DFT results

- Nb6GaSn [Pm-3]: PBEsol (remark: doubtful: the cell and its end members may not have kept one structure) energy of mixing from Nb3Sn and Nb3Ga in the Pm-3n structure 14.42 meV/atom